Simulation summary

MS2 run on Cu2AlBSe4 (I-4) finished: computed band gap = 1.76 eV